When Ga on Ag's site at the coherent twin boundary on (111) in cubic Ag (Fm-3m) is calculated with r2SCAN (VASP), the Bader charge of Ga at the site nearest the fault plane is 0.3 e, the distance from Ga on the site closest to the fault plane to its nearest Ag neighbor is 2.887 Å, the Ga off-site displacement (site nearest the fault plane) is 0.00 Å, the QTAIM charge of Ga at a site remote from the fault is 0.3 e, the shortest Ga–Ag bond length far from the fault is 2.887 Å and the Ga off-site displacement (far from the fault plane) is 0.00 Å.

We ran r2SCAN on r2SCAN+rVV10 geometries on a Ga atom (in C2H6Ga; bonded to 2 C, and to Br of the surface) of reacted GaMe3 (split into C2H6BrGa (with Br from the slab, with no bond to the surface) and CH3 (on Si)) on 2×1-reconstructed Si(100) slab with both atoms of every dimer singly Br-terminated (coverage 0.85 per nm²) (remark: other products may be lower) and found that its Q_Bader of Ga (ground state) is 1.26 e, its Bader charge on Ga in the core-hole state, including the charge of the hole is 1.50 e and its gain in QTAIM electron population of the adsorbate due to the core hole (exaggerates the charge transfer) is 0.35.

When amorphous Ni₆₀Nb₄₀ with one added Ga atom (relaxed from the largest voids, mean over sites) is calculated with DFT (r2SCAN) (remark: a learned potential made the glass), the q_Bader(Ga) at the energy minimum is -0.20 e, the volume assigned to gallium at rest by Bader partitioning of the charge density is 13.5 Å³, the local moment on the Ga atom at its resting site is 0 μ_B and the d_min(Ga–X) at rest, X = any neighbouring atom is 2.30 Å.

We ran r2SCAN on r2SCAN+rVV10 geometries on a surface Ga atom (bonded to 3 As, and to F of the adsorbate; 0.2 Å below the adsorbate-free surface's top heavy atom) beside reacted F2 (split into F (on As) and F (on Ga)) on pristine GaAs (110) facet (coverage 0.74 per nm²) (remark: other products may be lower) and found that its Q_Bader of Ga (ground state) is 1.07 e and its Bader charge on Ga in the core-hole state, including the charge of the hole is 1.10 e.

When a Ga atom (in Cl2Ga; bonded to 2 Cl, and to Ta of the surface) of reacted GaCl3 (split into Cl2Ga (on Ta) and Cl (on Ta)) on bare cubic TaN(100), distorted (coverage 0.65 per nm²) is calculated with r2SCAN on r2SCAN+rVV10 geometries (remark: the thin slab distorts; the surface is metastable, as it has a lower form; other products may be lower), the Q_Bader of Ga (ground state) is 0.60 e, the Bader charge on Ga in the core-hole state, including the charge of the hole is 0.54 e and the gain in QTAIM electron population of the adsorbate due to the core hole (exaggerates the charge transfer) is 1.01.

When the beryllium–vacancy complex (Be_{Ga}–Vac_{O}) in monoclinic Ga₂O₃ (charge -1, on the O site with 3 Ga at 1.84 to 1.94 Å and the Ga site with 6 O at 1.94 to 2.07 Å) is calculated with DFT (r2SCAN) (remark: the vacancy's electrons may be shared out unevenly), the Bader charge of one Ga atom 3.5 Å from the defect center is 1.91 e, the Bader charge of one Ga atom 3.6 Å from the defect center is 1.91 e, the average net Bader charge of 2 oxygen atoms at a distance of 3.7 Å from the defect centre is -1.30 e, the Bader charge of one O atom 3.9 Å from the defect center is -1.31 e, the Bader charge of one Ga atom 4.0 Å from the defect center is 1.89 e and the average net Bader charge of 2 oxygen atoms at a distance of 4.1 Å from the defect centre is -1.31 e.